First-principles data

rev-vdW-DF2 gives PF_ads on rhodium (211) a shortest P–Rh bond length between adsorbate and surface of 2.29 angstrom and a d_F–P of the adsorbed species of 1.61 angstrom.